Calculated properties

crystal & symmetry & system & theory & remark & result \\
\hline
gaseous ZnBrI⁺ & - & doublet, cation of: bromoiodozinc & ωB97X-D3(BJ) & - & distance between the zinc and bromine atoms 2.179 Å; distance between the zinc and iodine atoms 2.544 Å; angle Br-Zn-I 180 ° \\
bare TiN(100) & - & C atom (bonded to H, 2 C and Ru; one of 4 alike) of intact adsorbed tricarbonyl(1,3-cyclohexadiene)ruthenium, coverage 0.86 per nm² & RPBE ΔSCF on r2SCAN+rVV10 geometries & its lab check passed, but had no case like this; the hole is probably overscreened in this small cell; a charge-transfer final state, so the main line may lie higher & C 1s binding energy (referenced to the Fermi level, calibrated to one measured line) 284.70 eV \\
gas-phase dissociative electron attachment e⁻ + TaMe4 → TaMe3⁻ + CH3 & - & - & PBE0-D3(BJ)//ωB97X-D3(BJ) & not checked against measurements; a structure keeps a stray imaginary mode; a ground state's spin is unsure & thermodynamic energy threshold E_thr at 0 K 2.83 eV \\
Si-for-Hf substitution in the W(110)/a-HfO2/W(110) stack (excess O: 6.2 nm⁻²) & - & in amorphous HfO2, 3.2 Å from the outermost electrode layer at interface 1, site with 7 O nearest neighbours, areal density 8.8×10¹³ cm⁻² & PBEsol & one site in one model; includes a wider rearrangement of the stack; not checked against measurements & energy of formation with respect to silicon and hexagonal close-packed hafnium, evaluated at the electrode Fermi level 3.02 eV \\
gas-phase reaction HfEt4 → HfHEt3 + C2H4 & - & - & CCSD(T)//PBE0-D3(BJ) & not checked against measurements & ΔH_rxn at 298 K 122.8 kJ/mol \\
transition structure for gas-phase silyl-group transfer between MoOCl4 and SiH4 to form MoO(SiH3)Cl3 and HCl & - & on the S = 0 spin surface & ωB97X-V & - & length of the Mo-Cl bond being cleaved 2.68 Å; order of the breaking molybdenum-chlorine bond from Mayer analysis 0.59; length of the H-Si bond being cleaved 1.73 Å; order of the breaking hydrogen-silicon bond from Mayer analysis 0.33; interatomic distance R(Mo-Si) of the incipient bond 2.84 Å; Mayer bond order of the forming Mo-Si bond 0.55 \\
Si2Cl6 adsorbed on amorphous InGaZnO4 with 6.9 OH per nm² & - & coverage 0.86 per nm², intact & r2SCAN+rVV10 & not checked against measurements; one small patch, and a learned potential made the glass; the surface is metastable, as it has a lower form; at best metastable, as a reacted form is lower in r2SCAN+rVV10; a bond of the surface opens & adsorption energy, defined as E(adsorbate/surface) − E(surface) − E(free adsorbate) -1.66 eV \\
(N, F) co-doped anatase TiO2 (1 N_O + 1 F_O in 16 f.u.) & - & lowest arrangement found, stress-free, space group Pmm2, the ideal anatase cell's axes a ≤ b, single domain at 0 K and fixed strain & PBEsol & the same calculation in r2SCAN+rVV10 missed its lab check & average static dielectric constant 50.7; static κ along the a axis 59.3; static permittivity εb 63.9; static dielectric tensor component εcc 28.7 \\
second intermediate in the aqueous oxidation of the Ge-Si bond of Ge(GeH3)2(OH)-SiH3 (a cluster model of SiGe) by HO2⁻ & - & 3 further explicit waters, etchant at 1 mol/L, multistep oxidation; at this point: with the bond broken and nothing in its place & B3LYP-D4/C-PCM & - & interatomic distance r(Ge-Si) for the bond to the departing group 4.627 Å \\
interstitial H at the Σ5 (310)[001] symmetric tilt grain boundary in CsCl-type IrAl & - & most stable interstitial site, one solute atom per 0.85 nm² & r2SCAN & not checked against measurements & E_seg relative to a bulk IrAl interstitial site (negative = bound) -1.62 eV \\
a-SiO2 surface at a coverage of 4.1 OH/nm² & - & band of the O-H stretch of hydrogen-bonded OH bonded to Si (the 3rd highest in wavenumber of 3 such; one mode per cell) at the reacting site after the step O-H* + SiMe2(NMe2)2 → O-SiMe(NMe2)2* + CH4, 1.5 nm² surface cell & rev-vdW-DF2 & such values missed their lab check in r2SCAN+rVV10; one small patch, and a learned potential made the glass; the product may have lower forms & harmonic vibrational wavenumber ν̃ 2549 cm⁻¹ \\
gaseous TiCl3(SMe) & - & name: trichloro(methanethiolato)titanium & CCSD(T)//ωB97X-D3(BJ) & not checked against measurements & ionization energy without geometry relaxation 9.81 eV; adiabatic IE 9.32 eV \\
the gas-phase reaction AlHF2 → AlHF + F & - & - & CCSD(T)//PBE0-D3(BJ) & not checked against measurements & ΔrH(298 K) 661.7 kJ/mol \\
α-Al2O3 & R-3c & oxygen self-interstitial, charge -2, C2 symmetry, local vibrational mode: the 2nd highest of 2, mostly of atoms other than the defect's O & r2SCAN & its lab check passed, but had no case like this & ω_harm 947 cm⁻¹; harmonic mode frequency ω (80-site supercell, Brillouin zone sampled at one point) 951 cm⁻¹; ¹⁸O-labelled mode wavenumber in the harmonic approximation (label replacing the ¹⁶O of the defect) 942 cm⁻¹ \\
hydroxylated (-111) surface of monoclinic HfO2 with 2.3 terminal OH/nm² and 2.3 bridging OH/nm² & - & band of the O-H stretch of hydrogen-bonded OH bonded to two Hf (the lower in wavenumber of 2 such; one mode per cell) at the reacting site after the step O-H* + Hf(OMe)4 → O-Hf(OMe)3* + MeOH, 1.3 nm² surface cell & PBEsol & not checked against measurements; the product may have lower forms & integrated IR absorption intensity per cell, polarised along the surface normal 17 km/mol \\
abstraction reaction Zn(C2H5)2 + H → Zn(CH3CH)(C2H5) + H2 in the gas phase & - & - & ωB97X-D3(BJ) & - & d(C-H) for the reacting bond of reactant 1 1.11 Å; Mayer bond order (MBO) of the reactive C–H bond in the first reactant 0.94; atomic charge of Zn in the first reactant from Hirshfeld population analysis 0.48 e; Hirshfeld (stockholder) charge on the carbon atom at the site of reaction in the first reactant -0.26 e \\
the aqueous conversion of [TeO2(OH)4]²⁻ (octahedral, singlet) to [TeO3(OH)2]²⁻ (trigonal bipyramidal, singlet) & - & balanced by liquid water & ωB97M-V/SMD//B3LYP-D4 with no outer waters & not checked against measurements & ΔG°(25 °C) 4.3 kJ/mol \\
otherwise H-covered InN(0001) & - & reaction CH3* → CH3(g) (desorption of a radical) at a surface In atom, H on three top atoms in four, a neighbouring In bears H, 1.30 nm² cell & HSE06-D3(BJ)//r2SCAN+rVV10 & not checked against measurements & desorption energy 2.40 eV \\
bilayer PtSe2 in antiparallel alignment as it slides from the AbC AcB to the AbC BaC configuration & - & +2% in-plane biaxial strain, sites labeled bottom to top, uppercase for anions and lowercase for cations & LDA & not checked against measurements & lattice constant (fixed at the monolayer value under this strain) 3.752 Å; change in the electrostatic potential step (top vacuum minus bottom vacuum) -209.7 mV; switchable P_2D (half the absolute change in vertical dipole per area) 0.929 pC/m; activation energy for interlayer sliding 38.66 meV per unit cell; area-normalized sliding barrier 3.171 meV/Å^2; critical shear stress for interlayer sliding 740 MPa \\
amorphous Si3N4 slab bearing 4.3 NH2 and 4.3 NH per square nanometer of surface & - & etch step (*N)3Si(OH) + H2O(g) → (*N)2Si(OH)2 + *NH (H2O breaking the Si-N back bond, with a neighbouring group of the surface as the proton's relay), cleavage of the 1.75 Å bond of the Si initially coordinated by O at 1.65 Å and N at 1.74, 1.75 and 1.77 Å, cell area 1.16 nm² & transition-state theory on HSE06-D3(BJ)//r2SCAN+rVV10 & r2SCAN+rVV10 missed its lab check on barriers; its edge-sharing tetrahedra may be unusually reactive; one patch of a glass that a learned potential made; one site of one small amorphous model; the surface is metastable, as it has a lower form & log₁₀[r(1 Torr, 25 °C)/s⁻¹] for reaction from the gas phase (r per free site) -26.5; log₁₀[r(1 Torr, 250 °C)/s⁻¹] for reaction from the gas phase (r per free site) -14.4; log₁₀[r(1 Torr, 600 °C)/s⁻¹] for reaction from the gas phase (r per free site) -7.8; log10(k/s⁻¹) for barrier crossing from the adsorbed state at 25 °C -24.2; log10(k/s⁻¹) for barrier crossing from the adsorbed state at 250 °C -8.5; log10(k/s⁻¹) for barrier crossing from the adsorbed state at 600 °C -0.2 \\
the gas-phase dissociative electron attachment e⁻ + BBrI → BI + Br⁻ & - & - & r2SCAN-D4//ωB97X-D3(BJ) & not checked against measurements & thermodynamic energy threshold E_thr at 0 K 0.04 eV \\
gas-phase reaction AlH2(N(CH3)2) → AlH2(CH3NCH2) + H & - & - & a collision-limit estimate on ωB97M-V//PBE0-D3(BJ) with Lindemann falloff & not checked against measurements & common logarithm of an upper bound to k in s⁻¹ at 300 °C, N2 bath gas at 100 Pa -16.9 \\
Ge replacing Ga near the interface of an amorphous HfO2 layer on amorphous InGa3Zn2O8 & - & at a depth of 3.3 Å in amorphous InGa3Zn2O8 from interface 1 & HISS & one site in one model; shallow levels aren't counted; includes a wider rearrangement of the stack & stable charge q between the valence and conduction band edges of a-InGa3Zn2O8 1 e \\
fluorite AuAl2(110) roughened by a half-monolayer strip of its own atoms between two straight steps & - & inter-step distance around 12.0 Å, slab cross-section 102 Å² & PBEsol + spin-orbit coupling + Boltzmann transport & the same calculation in r2SCAN missed its lab check on pure metals; the bare face reconstructs in this cell & diffusivity of surface scattering, 1 - p (0 if perfectly specular) 0.469; current-direction-averaged slope of film resistivity versus inverse thickness per surface, thick-film limit 9.35 μΩ cm nm; Δρ∥·t per surface in the large-thickness limit (current parallel to the steps, along [1-10]) 6.86 μΩ cm nm; Δρ⊥·t per surface in the large-thickness limit (current across the steps, along [001]) 11.79 μΩ cm nm \\